* PbPdS (space group Pca2_1): BEEF-vdW density of states N(E) averaged over approximately EF ± 0.4 eV 0.357 states/eV per atom